Task: estimate the DFT (r2SCAN) result for Sr2Cu4Ga3Sn in P-4m2.
Answer: bandwidth of hyperbolic dispersion 0.00 eV and average interband dielectric loss factor ε″ over the 800–2500 nm band 41

Q: What does DFT (r2SCAN) give for Mg3Zr12Ti in P4/mmm?
A: The bandwidth of hyperbolic dispersion is 0.00 eV and the average interband dielectric loss factor ε″ over the 800–2500 nm band is 57.

Task: estimate the DFT (r2SCAN) result for Ca3Ag8Bi in R3m.
Answer: bandwidth of hyperbolic dispersion 0.00 eV and average interband dielectric loss factor ε″ over the 800–2500 nm band 54

Task: estimate the DFT (r2SCAN) result for Sc3Au2In in P4/mmm.
Answer: bandwidth of hyperbolic dispersion 0.00 eV and average interband dielectric loss factor ε″ over the 800–2500 nm band 24

Q: What does DFT (r2SCAN) give for ThGa in Pnma?
A: The bandwidth of hyperbolic dispersion is 0.00 eV and the average interband dielectric loss factor ε″ over the 800–2500 nm band is 35.

Task: estimate the r2SCAN+rVV10 result for Ba2PdGa in R3m.
Answer: bandwidth of hyperbolic dispersion 0.00 eV and average interband dielectric loss factor ε″ over the 800–2500 nm band 27

Q: What does DFT (r2SCAN) give for Sr2Au2Al in C2/c?
A: The bandwidth of hyperbolic dispersion is 0.00 eV and the average interband dielectric loss factor ε″ over the 800–2500 nm band is 39.

Q: What does DFT (r2SCAN) give for Ca3Rh2Cu in P4/mmm?
A: The bandwidth of hyperbolic dispersion is 0.00 eV and the average interband dielectric loss factor ε″ over the 800–2500 nm band is 42.